Simulation summary

## ZrCo6SiGe5 in P6mm, No. 183, -1.5% biaxial strain in the (0001) plane
MACE-MPA-0 (machine-learned potential) results
energy relative to the unstrained cell: 7.308 meV/atom
mean in-plane stress, positive in tension: -6.169 GPa

## W, +2% biaxial strain in the (001) plane
GFN1-xTB (tight binding) results
energy relative to the unstrained cell: 16.78 meV/atom
mean in-plane stress, positive in tension: 7.504 GPa

## ZnP2O6 in Cc, +0.5% uniaxial strain along [010]
PET-OMat-S (machine-learned potential) results
energy relative to the unstrained cell: 0.079 meV/atom
uniaxial stress, positive in tension: 0.348 GPa

## GaN, +1% uniaxial strain along [1-100]
PET-OMat-S (machine-learned potential) results
energy relative to the unstrained cell: 1.098 meV/atom
uniaxial stress, positive in tension: 3.014 GPa

## Cu2InAlTe4 in I-4, +1.2% uniaxial strain along [110]
DFT (LDA) results
remark: doubtful: it includes the strain energy of another functional's geometry
energy relative to the unstrained cell: 2.005 meV/atom

## ordered Si0.5Ge0.5 in P6_3mc, No. 186, -4.5% biaxial strain in the (0001) plane
DFT-PBEsol results
energy relative to the unstrained cell: 58.73 meV/atom
mean in-plane stress, positive in tension: -10.21 GPa

## AlSb, 2D sheet, -1.5% uniaxial strain in its plane, at right angles to a shortest lattice vector
DFT-PBEsol results
remark: doubtful
energy relative to the unstrained cell: -1.472 meV/atom

## ordered Hf0.5Zr0.5O2 in Pc, No. 7, +2% uniaxial strain along [010]
DFT (LDA) results
energy relative to the unstrained cell: 4.404 meV/atom
uniaxial stress, positive in tension: 6.531 GPa

## Al8EuSr in Cmmm, No. 65, -4.5% biaxial strain in the (001) plane, other dimensions held
PET-OMat-S (machine-learned potential) results
energy relative to the unstrained cell: 44.08 meV/atom
mean in-plane stress, positive in tension: -8.072 GPa

## NiFe5 in Cmmm, No. 65, +4.5% shear strain between [100] and [010]
EAM (force field) results
energy relative to the unstrained cell: 1.533 meV/atom
shear stress: 0.991 GPa

## In8TeS3Se4 in P3m1, No. 156, +2% uniaxial strain along [1-100]
PBE+D3(BJ) results
energy relative to the unstrained cell: 1.903 meV/atom
uniaxial stress, positive in tension: 1.075 GPa

## AlGaMnS4, 2D sheet, +1.5% uniaxial strain in its plane, at right angles to a shortest lattice vector
MACE-MPA-0 (machine-learned potential) results
energy relative to the unstrained cell: 1.002 meV/atom
uniaxial stress, positive in tension: 1.254 N/m

## Pd3NiGe4 in Pm, No. 6, +2.4% biaxial strain in the (001) plane
MACE-MPA-0 (machine-learned potential) results
energy relative to the unstrained cell: 7.667 meV/atom
mean in-plane stress, positive in tension: 3.134 GPa

## Sn3GeSSe7, sheet, +1% biaxial strain in its plane
MACE-MPA-0 (machine-learned potential) results
energy relative to the unstrained cell: 1.824 meV/atom
mean in-plane stress, positive in tension: 0.684 N/m

## LiMg14BiO16 in P4/mmm, +2% biaxial strain in the (001) plane, other dimensions held
PET-OMat-S (machine-learned potential) results
energy relative to the unstrained cell: 7.918 meV/atom
mean in-plane stress, positive in tension: 5.825 GPa

## Sn2CuAu in P3m1, No. 156, +2% uniaxial strain along [0001], other dimensions held
PET-OMat-S (machine-learned potential) results
energy relative to the unstrained cell: 3.246 meV/atom
uniaxial stress, positive in tension: 2.308 GPa